| formula | symmetry | system | functional | result |
|---|---|---|---|---|
| Ra3GeO5 | I4/mcm, no. 140 | - | r2SCAN meta-GGA | splitting between the lowest and next conduction bands at the conduction band minimum 1.46 eV; smallest energy separation to the next band among states near the valence band maximum 0.00 eV; smallest principal effective mass of holes 0.83 m_0; abs(E_v↑ − E_v↓) 0.00 eV; VB1–VB2 splitting at the VBM 0.00 eV |
| CaFeO2 | P-421m | neutral Fe vacancy, Fe-rich | r2SCAN+U | E_form 2.8 eV |
| PdTlAs | P4/nmm, no. 129 | - | r2SCAN meta-GGA | ΔH_f -0.2 eV per atom |
| Bi2SiO5 | Cmc21 | - | the study of doping limits (r2SCAN, against HSE06's band edges) | n-type pinning energy below the CBM 0.69 eV; p-type dopability limit above the valence band edge 1.22 eV |
| ZrGeTe3 | Pnma, no. 62 | (001) face | r2SCAN meta-GGA | surface formation energy 0.0 J m-2 |
| ZrAuZn2 | Cmcm, no. 63 | (110) face | r2SCAN meta-GGA | surface formation energy 1.2 J m-2 |
| MgZrBi | P4/nmm, no. 129 | - | r2SCAN, for its lowest face | surface energy 0.46 J m-2; WF 3.81 eV |
| HfNbSn | Cmce, no. 64 | - | r2SCAN meta-GGA | calculated E_gap 0.0 eV |
| Zn2TeS | Pna21, no. 33 | (210) face | r2SCAN+rVV10 | E_vac − E_VBM 5.9 eV |
| Tm4Co2Cd3 | P2/m, no. 10 | - | r2SCAN meta-GGA | ΔH_f -0.3 eV per atom |
| ZrVTc2 | Fm-3m | (100) surface | r2SCAN meta-GGA | E_vac − E_F 3.7 eV |
| SnGeS3 | P21/c, no. 14 | - | r2SCAN+rVV10 | energy barrier for interlayer sliding 9.80 meV/Å^2; barrier height for layer gliding (at the higher-barrier gap where there are two) 9.80 meV/Å^2 |
| In6WO12 | R-3, no. 148 | interstitial Ni atom | the study of a defect in HSE06 (with r2SCAN's lattice and size correction) | HSE06 donor ionization energy 0.13 eV; HSE06 trap depth of the deepest defect level, relative to the nearest band edge 1.08 eV |
| MgAsS3 | C2/m | - | r2SCAN+rVV10 | ΔH_f -0.7 eV per atom |
| Hg4Te3Se | I-42m | (001) surface | r2SCAN+rVV10 | surface formation energy 0.2 J m-2 |
| Sr2NiUO6 | P21/c | - | HSEsol | volume 13 A^3/atom |